Computed values

PtSn4S9Se in #156 | HISS | calculated maximum gap around the Fermi energy: 1.785 eV | calculated E_gap (HOMO-LUMO): 1.785 eV
TiS2I2, hafnium replacing titanium in a sheet, 1 out of 8 | r2SCAN | calculated maximum gap around the Fermi energy: 1.077 eV | calculated E_gap (HOMO-LUMO): 1.077 eV
InVSbF6 in #143 | r²SCAN+rVV10 | calculated maximum gap around the Fermi energy: 1.309 eV | calculated E_gap (HOMO-LUMO): 1.309 eV
TiInTlF6 in #8 | HSEsol | calculated maximum gap around the Fermi energy: 3.585 eV | calculated E_gap (HOMO-LUMO): 3.585 eV